1. AuZn5Ga4 [R-3m]: DFT-PBEsol density of states within about 0.2 eV of the Fermi level 0.295 states/eV per atom
2. Sr3Sb2O8 [R-3m], -2% biaxial strain in the (0001) plane: evGW@r2SCAN calculated band gap 5.7 eV
3. VTaS4 [Pnc2]: MACE-MPA-0 (machine-learned potential) energy relative to the P2/c order 7.345 meV/atom
4. Zn4Cd6SeSTe8 [P1], +1% equibiaxial strain in (001), other strain components zero: MACE-MPA-0 (machine-learned potential) energy relative to the unstrained cell 1.782 meV/atom, mean in-plane stress, positive in tension 0.872 GPa